Computed values

crystal	symmetry	case	functional	remark	result
Ga4STe5	C2/m, No. 12	-	HSE06	doubtful: this method may have relaxed the cell to another structure than the given one	DOS within ~0.2 eV of EF 0.270 states/eV per atom
CdSn4S2Te3	I4/mmm	-	HSEsol	-	DOS within ~0.2 eV of EF 0.185 states/eV per atom
TiAl2	Pmmn, No. 59	(001) biaxial strain, ε∥ = +1.5%, ε⊥ = 0	r²SCAN	-	DOS within ~0.2 eV of EF 0.620 states/eV per atom; total energy per atom referenced to zero strain 4.805 meV per atom; ⟨σ∥⟩ (tension positive) 3.319 GPa
KFeO3	Pm-3m, No. 221	-	LDA (VWN)	-	DOS within ~0.2 eV of EF 0.385 states/eV per atom; spin polarization P close to the Fermi level -42.48 %; largest atomic spin magnetic moment 2.480 μ_B